Computed values

Bis(cyclopentadienyl)dimethylhafnium adsorbed on a full inhibitor layer of acetic acid (bound by AcOH + NH2* → C2H3O2* + NH3; 4.3 per nm²), less one molecule per cell, on amorphous Si3N4 with 4.3 NH2 and 4.3 NH per nm² (1.16 nm² cell, gas at 10 Pa) was studied in transition-state theory on rev-vdW-DF2//r²SCAN+rVV10 (remark: not checked against measurements; one patch of a glass that a learned potential made; the slab has a lower form; with estimated vibrations), where its log10 θ<sub>mol</sub>,eq (fractional, non-reactive) at 250 °C equals -7.0.
Within r²SCAN with HSE06 band edges, interstitial Ta in o-HfO<sub>2</sub> in Pca2<sub>1</sub>, no. 29 (remark: a lower state may be missing; spin-orbit coupling matters here, and is left out; less sure for a partly filled d or f shell; the host's gap may be too narrow) is found to have an E(+/-) - E<sub>VBM</sub> of 4.96 eV and an E<sub>CBM</sub> - E(+/-) of 1.12 eV.
Ti(CH2)Cl3 adsorbed on Al-terminated γ-TiAl(110) was studied in rev-vdW-DF2 (remark: this method missed its lab check), where its formation energy w.r.t. Ti(s) + CH<sub>4</sub>(g) + HCl(g) + H<sub>2</sub>(g) equals -4.68 eV.
the gas-phase electron-impact dissociative ionization e + SeH(SH) → Se(SH)⁺ + H + 2e was studied in r²SCAN-D4//ωB97X-D3(BJ) (remark: not checked against measurements; a ground state's spin is unsure), where its 0 K thermochemical limit for the reaction equals 11.78 eV.